Calculated properties

| compound | space group | system | theory | density of states within about 0.4 eV of the Fermi level [states/eV per atom] |
|---|---|---|---|---|
| MoSi3C4 | Pmm2 | neutral point defect V(Mo), 32-atom simulation cell | HSE | 0.172 |
| In2BiSe4 | Imma | point defect Pb(In) (6-fold site), 1 in every 8 substituted | GGA-PBEsol | 0.202 |